DFT results

1. Bi3 N1 Sr5 (I4/mcm, tetragonal): r2SCAN+rVV10 shifted to the HSE06 gap refractive index at 589 nm (across c) 3.61, refractive index at 589 nm (along c) 3.32
2. Li<sub>2</sub>SO<sub>4</sub>·H<sub>2</sub>O (P2<sub>1</sub>, monoclinic): r2SCAN meta-GGA hole mass (at 17° from [101]) 19 m_e, hole mass (at 6° from [10−1]) 36 m_e, hole mass (along b) 43 m_e
3. Ba3Sr2Mg (Cmmm): r2SCAN meta-GGA electrons per atom (filled shells, Ba 5p) 6.0, band centre from the Fermi level (filled shells, Ba 5p) -14.55 eV
4. Bi2 Co2 Sc1 Ta1 (Pmn2<sub>1</sub>, orthorhombic): r2SCAN meta-GGA mean Bader charge (Sc) 1.48 e, mean Bader charge (Ta) 1.16 e, mean Bader charge (Co) -0.86 e, mean Bader charge (Bi) -0.46 e
5. Cu3 Ir1 Sc4 (R-3m, rhombohedral): r2SCAN meta-GGA interband ε2 (0.5 eV) 75, interband ε2 (0.75 eV) 36, interband ε2 (1 eV) 16, interband ε2 (1.25 eV) 13, interband ε2 (1.5 eV) 9.5, interband ε2 (2 eV) 9.8
6. Cl6 Cu1 Mn1 (C2/m, monoclinic): r2SCAN+U+rVV10 site moments (Cu) -0.57 μB, site moments (Mn) 3.16 μB
7. Cu1 Fe2 Pt2 (C2/m, monoclinic): r2SCAN meta-GGA resistivity times mean free path along worst axis 11.8 ×10⁻¹⁶ Ω m², spin polarisation of current 55 %
8. Cu(IO<sub>3</sub>)<sub>2</sub>·2H<sub>2</sub>O (P2<sub>1</sub>/c, monoclinic): r2SCAN+rVV10 shifted to the HSE06 gap refractive index at long wavelengths 1.85, electronic permittivity 3.42, refractive index at 589 nm 1.88, birefringence at long wavelengths 0.190, birefringence at 589 nm 0.205, Abbe number 38
9. Cl2 F5 Fr3 Hg2 (I4/mmm, tetragonal): r2SCAN+rVV10 volume 23.9 Å³ per atom
10. KTlZrS3 (P21/m): r2SCAN+rVV10 energy above hull 0.0 meV/atom, cohesive energy 4.54 eV/atom, density 4.76 g/cm³, formation energy with spin-orbit coupling -1.441 eV/atom
11. Sr3NiPtO6 (R-3c): r2SCAN+U hole mass (in the ab plane) 4.1 m_e, hole mass (along c) 1.2 m_e
12. Mn1 O7 P2 (P2<sub>1</sub>/c, monoclinic): r2SCAN+U mean Bader charge (Mn) 2.17 e, mean Bader charge (P) 3.90 e, mean Bader charge (O) -1.42 e